Simulation summary

## Na₅GeP₃ (P2₁/c)
r2SCAN results
rms vibrational amplitude of P in the a direction at 298 K: 0.110 Å
√⟨u_b²⟩ of P at 298 K: 0.112 Å
u_rms of P along c at 298 K: 0.109 Å